Simulation summary

Calculations on Lu replacing Ca (site 2 of 3) in Ca₃Gd₄O₉ in R3 (1 out of 6) with DFT (PBEsol) yield a computed widest gap near the Fermi level of 2.630 eV and a computed gap between filled and empty levels of 0.000 eV.